{"compound": "the gas-phase reaction NiCl2(SMe2) → NiCl2 + Me2S", "method": "CCSD(T)//PBE0-D3(BJ)", "remark": "the program warned about an electronic state", "bond dissociation enthalpy at 298 K [kJ/mol]": 105.8}